CaAg4Al in Cmmm
functional: r2SCAN
minimum Ag–Al interatomic distance: 2.70 Å
minimum Ca–Ag interatomic distance: 3.18 Å

SrBi4Cu3O12 in Im-3
functional: r2SCAN+U
mean Bader charge on strontium atoms: 1.63 e
mean Bader charge on bismuth atoms: 2.23 e
mean Bader charge on copper atoms: 1.16 e
mean Bader charge on oxygen atoms: -1.17 e

Sc8Co2In in Imm2
functional: r2SCAN
remark: metallic, and in good metals electrons carry most of the heat
Pugh's ductility index (B/G): 1.81
vl: 5.28 km/s
transverse wave speed cT: 2.98 km/s
mean acoustic wave velocity: 3.32 km/s
Debye characteristic temperature: 359 K
lower limit of lattice thermal conductivity: 0.83 W m-1 K-1

Ca2Ir12Si7 in P-6
functional: r2SCAN
bare Drude plasma energy: 1.57 eV
lowest principal unscreened plasma frequency: 1.06 eV
energy of the lowest plasmon mode: 21.74 eV
solar absorptance of an opaque sample: 45 %
luminous transmittance T_lum for a 10 nm thin film: 22 %
spectral extent of optical hyperbolicity: 0.00 eV

VRuRh2 in P4/mmm
functional: r2SCAN
imaginary part of the interband dielectric function at 3 eV: 24
imaginary part of the interband dielectric function at 5 eV: 6.6

C6H16Cl2N12O in Cmc21
functional: r2SCAN+rVV10 shifted to the HSE06 gap
long-wavelength index of refraction: 1.73
electronic contribution to the dielectric constant: 3.01
n(589 nm): 1.77
Δn (long-wavelength limit): 0.251
birefringence at a wavelength of 589 nm: 0.275
Abbe value: 32

BaCaBe2(BO3)2F2 in P-3c1
functional: r2SCAN
hole effective mass in the ab plane: 2.5 m0
hole eff. mass (c direction): 38 m0

VCoGa2 in P4/mmm
functional: r2SCAN
ΔEf: -0.19 eV/atom